Computed values

| compound | space group | method | remark | energy of mixing from AlN and InN in the P42/mnm structure [meV/atom] |
|---|---|---|---|---|
| In3AlN4 | Amm2 | DFT-LDA | doubtful: it includes the strain energy of another functional's geometry | 52.85 |